Simulation summary

According to r2SCAN+rVV10, a (0001) slab of tin tantalum sulfide (SnTaS₂) (P6₃/mmc, #194) has a surface energy per unit area of 0.58 J/m2.
At the r2SCAN meta-GGA level, Ti₂InSn intermetallic (I4/mmm, #139) shows a shear modulus G of 55 GPa and a Young's modulus (Y) of 137 GPa.
According to r2SCAN meta-GGA, a neutral N vacancy (V(N)) in calcium hafnium nitride (CaHf₂N₃) (Fddd, #70) has a change in total supercell magnetisation on introducing a vacancy of 0.00 μ_B.
According to r2SCAN meta-GGA, Zr₂Fe₃Ni intermetallic (R3̄m, #166) has a shear modulus G of 73 GPa and a Young's modulus (Y) of 188 GPa.
At the r2SCAN+rVV10 level, a (011) slab of lanthanum yttrium selenide (LaYSe₃) (Cmcm, #63) shows a surface energy per unit area of 0.67 J/m2.
At the r2SCAN+rVV10 level, calcium terbium platinum iodide (CaTb₆PtI₁₂) (R3̄, #148) shows a bulk modulus K of 22 GPa.
According to r2SCANh, K8Ba3CdIr4O16 (C2) has an enthalpy of formation of -1.60 eV per atom.
According to r2SCAN meta-GGA, the (110) surface of Bi12GeO20 (I23) (remark: about 0.4 eV less on a face of like energy) has a semilocal EA of 2.76 eV and a semilocal IP of 5.71 eV.
At the r2SCAN meta-GGA level, hafnium tantalum carbide (HfTaC₂) (P6₃/mmc, #194) shows a magnetic moment of 0.00 Bohr magnetons per atom.
According to HSE06 hybrid DFT, WMoTe4 (Pmc21) has a calculated smallest direct band-gap energy E_g,dir of 1.26 eV and a calculated E_gap with SO coupling of 0.98 eV.
At the r2SCAN meta-GGA level, the (010) surface of Ba2V2O7 (C2/m) shows a surface energy per unit area of 0.48 J/m2.
At the r2SCAN meta-GGA level, MgZrAl₂ intermetallic (P4/mmm, #123) shows an average volume per atom of 18.3 Å^3/atom.
According to HSE06 hybrid DFT, calcium neodymium manganese oxide (Ca₂Nd₂Mn₂O₉) (P321, #150) has a volumetric mass density of 5.52 g cm⁻³ and an energy above the convex hull of competing phases of 31 meV/atom.
At the r2SCAN meta-GGA level, NaBa₂(O₂)₃ (P4₂/mnm, #136) shows an enthalpy of formation of -1.57 eV per atom.
According to r2SCAN meta-GGA, A-type neodymium oxide has a volumetric mass density of 7.22 g cm⁻³ and an energy above the convex hull of competing phases of 6 meV/atom. Experiment gives Nd2O3 (P-3m1) a density of 7.24 g/cm³ (hexagonal, 298 K).
At the r2SCAN meta-GGA level, MoIr intermetallic (Pmma, #51) shows a bulk modulus K of 333 GPa.
According to r2SCAN+rVV10, the (130) surface of MgZn4Te5 (I-4) has a surface energy per unit area of 0.51 J/m2.
At the r2SCAN+rVV10 level, silver beryllium gallium telluride (AgBeGaTe₃) (Cc, #9) shows a shear modulus G of 23 GPa and a Young's modulus (Y) of 61 GPa.
According to r2SCAN meta-GGA, sodium copper zirconium oxide (NaCu₃Zr₂O₆) (P6₃/mcm, #193) has an enthalpy of formation of -2.26 eV per atom.
At the HSE06 hybrid DFT level, potassium hafnium vanadium oxide (KHf₂V₃O₁₂) (R3̄c, #167) shows a calculated smallest direct band-gap energy E_g,dir of 4.65 eV.
According to r2SCAN+rVV10, a (0001) slab of ZnSnP₂ (zinc tin phosphide) (R3m, #160) (remark: may be polar) has a surface energy per unit area of 0.58 J/m2.
According to the study of doping limits (r2SCAN+rVV10, against HSE06's band edges), indium aluminum nitride (InAlN₂) (Pna2₁, #33) has a p-type dopability limit above the valence band edge of 0.21 eV, an upper limit of the Fermi level under n-type doping, measured down from the CBM of -1.34 eV and a max(n-type doping limit below CBM, p-type doping limit above VBM) of 0.21 eV.
According to RPBE, a (112̄1) slab of molybdenum cobalt phosphide (MoCoP) (P6̄2m, #189) (remark: on the CoP side of (11−21), next to Co and Mo) has a dissociative adsorption barrier of gas-phase N₂ (RPBE) of 0.47 eV, a dissociation barrier of adsorbed N₂ (RPBE) of 1.07 eV, a N₂ dissociation TS energy (RPBE) of 0.47 eV and a RPBE energy of N₂ fragments coadsorbed on neighboring sites of -1.99 eV.
At the r2SCAN meta-GGA level, KNaLaTaO₅ (P4/nmm, #129) shows a magnetic moment of 0.00 Bohr magnetons per atom.